Simulation summary

Ga$_{3}$SiCN$_{3}$ in Pm | HSE06 | calculated least direct gap 3.85 eV | calculated band gap with spin-orbit coupling 3.84 eV
HfTiN in Cmmm | r²SCAN | bulk modulus 208 GPa
BaO3 in Aea2 | r2SCAN, harmonic | lowest optical phonon at Γ (negative if imaginary) by r2SCAN 44 cm⁻¹ | highest phonon at Γ without the LO shift by r2SCAN 916 cm⁻¹ | lowest phonon among the waves that double the cell (negative if imaginary) by r2SCAN 47 cm⁻¹ | most imaginary phonon (negative, or 0 if there is none) by r2SCAN 0 cm⁻¹ | top of the phonon spectrum by r2SCAN 916 cm⁻¹ | mean phonon frequency by r2SCAN 305 cm⁻¹
Y12Ni6Pb in Im-3, (411) surface | r²SCAN | work function 3.00 eV
Ti$_{6}$Ga$_{2}$C in P4/mmm | PBEsol | density 5.49 g/cm³ | energy above competing phases 40 meV/atom | states at Fermi level 1.01 per eV per atom
YCo3GeB in P6/mmm, (0001) surface | r²SCAN | surface energy 1.89 J/m2
NaLi2Bi in Fm-3m | r²SCAN | volume 21.0 Å³/atom
Ta$_{2}$AuAl$_{3}$(11$\bar{2}$2) slab in P6$_{3}$/mmc | r²SCAN | work function 4.37 eV
V$_{3}$Si$_{2}$O$_{8}$ in Cmce | r²SCAN | shear modulus 100 GPa | Young's modulus 255 GPa
Bi2SeS2 in Pnma | r2SCAN+rVV10 | net magnetic moment 0.00 μB/atom
CsDy$_{2}$Ag$_{3}$Te$_{5}$ in Cmcm | r2SCAN+rVV10 | bulk modulus 39 GPa
Zr$_{5}$S$_{2}$(20$\bar{1}$) slab in C2/c | r²SCAN | work function 3.63 eV